Simulation summary

BaMgPdSn<sub>2</sub> in No. 119 by r2SCAN -> mean interband ε2 from 800 to 2500 nm 15
Ca<sub>6</sub>EuO<sub>17</sub>P<sub>4</sub> in No. 166 by r2SCAN shifted to the HSE06 gap -> onset of direct absorption at 1 per μm 4.66 eV, calculated onset above band gap 0.76 eV, onset of direct absorption at 10 per μm 9.23 eV, direct absorption at 589 nm 0.00 per μm, efficiency of an ideal solar cell 0.5 μm thick by direct absorption 0.0 %
AtMoSe<sub>4</sub> in No. 2 by r2SCAN+rVV10 -> mean Bader basin volume (Mo) 13.0 Å³, mean Bader basin volume (Se) 27.1 Å³, mean Bader basin volume (At) 46.9 Å³
NaScVF6 in P42nm by r2SCAN+U shifted to the HSE06 gap -> refractive index at long wavelengths 1.49, electronic permittivity 2.21, refractive index at 589 nm 1.50, birefringence at long wavelengths 0.016, birefringence at 589 nm 0.013, Abbe number 38